At the r2SCAN+SOC level, cubic W-Ag compound WAg [Pm-3m] (at 6 GPa) shows a density of states within about 0.2 eV of the Fermi level of 1.148 states/eV per atom and a mean Fermi velocity of 3.709 10⁵ m/s. According to DFT (r2SCAN), tetragonal calcium chromium oxide (Ca2Cr2O5) [P4/mmm] (on the lattice of Ca2Ti2O5) has a density of states within about 0.2 eV of the Fermi level of 0.276 states/eV per atom and a spin polarisation near the Fermi level of 99.98 %.